Computed values

We ran DFT (r2SCAN) on Li₂SrSi (Pmmn) and found that its hyperbolic window width ΔE is 0.02 eV, its CIE 1976 a,b chroma is 7, its L* is 77, its a* is -2, its CIELAB yellow-blue coordinate b* is 6 and its total solar absorptance of a smooth, flat surface is 57 %.

When NbMoSe₄ (Pm) is calculated with rev-vdW-DF2, the calculated density is 6.70 g/cm³, the energy above the lowest-energy combination of other phases is 8 meV atom⁻¹ and the density of states at the Fermi energy is 0.56 per eV per atom.

When YTh₂TaO₈ (P2/c) is calculated with a calculation of effective masses (r²SCAN on HSE06's structure, without spin-orbit coupling), the average hole effective mass (r2SCAN) is 1.97 mₑ, the electron effective mass for density of states calculations is 7.07 mₑ, the m*e along the lightest axis is 1.98 mₑ, the interband spacing to the next-higher band at the electron band edge is 0.31 eV, the valence-band DOS effective mass is 2.76 mₑ and the hole effective mass in the lightest direction is 1.27 mₑ.

We ran DFT (r2SCAN) on LiYIn₂ (Cmcm) and found that its r2SCAN resistivity of a square wire of width 8 nm at 300 K is 39.9 micro-ohm cm.

We ran DFT (r2SCAN) on HoZnCH (P4/nmm) and found that its calculated density is 8.72 g/cm³ and its energy above the lowest-energy combination of other phases is 255 meV atom⁻¹.

When SrGa₂ (P6/mmm) is calculated with DFT (r2SCAN), the hyperbolic window width ΔE is 0.00 eV, the CIE 1976 a,b chroma is 17, the L* is 72, the a* is 13, the CIELAB yellow-blue coordinate b* is 11 and the smallest principal plasma frequency ħω_p is 2.72 eV.

When Li₂S (Fm3̄m) is calculated with time-dependent LDA, the main peak position of the TDDFT energy-loss function is 17.3 eV.

We ran r²SCAN+rVV10 on RbSn₂F₃ (P3̄m1) and found that its calculated density is 5.19 g/cm³, its energy above the lowest-energy combination of other phases is 274 meV atom⁻¹, its E_coh is 3.75 eV/atom and its density of states at the Fermi energy is 0.14 per eV per atom.

We ran vdW-DF-cx on AuAlO₂ (I4̄m2) and found that its calculated density is 7.74 g/cm³ and its energy above the lowest-energy combination of other phases is 207 meV atom⁻¹.

When K₂Ti₂Sn₂O₇ (P3̄m1) is calculated with r²SCAN+rVV10, the V/N is 17.8 Å³/atom.

We ran hybrid DFT (HSE06) on SbAs₃S₆ (Pc) and found that its computed bandgap energy is 2.51 eV.

When VMnCo₂ (Fm3̄m) is calculated with DFT (r2SCAN), the formation energy per atom is -0.21 eV/atom.

When NH₄ICl₂ (P4̄2₁m) is calculated with r²SCAN+D4, the computed bandgap energy is 2.43 eV.

When Rb₃TlCl₄ (R3̄m) is calculated with r²SCAN+rVV10, the formation energy per atom is -2.01 eV/atom.

When trirutile-type Li₂MoF₆ is calculated with r²SCAN+U, the formation energy per atom is -2.98 eV/atom.

We ran a calculation of effective masses (r²SCAN on HSE06's structure, without spin-orbit coupling) on CsNaCd₃O₄ (Cm) and found that its average hole effective mass (r2SCAN) is 3.05 mₑ, its electron effective mass for density of states calculations is 0.26 mₑ, its m*e along the lightest axis is 0.25 mₑ, its heaviest principal electron mass is 0.33 mₑ, its interband spacing to the next-higher band at the electron band edge is 3.86 eV and its valence-band DOS effective mass is 3.74 mₑ.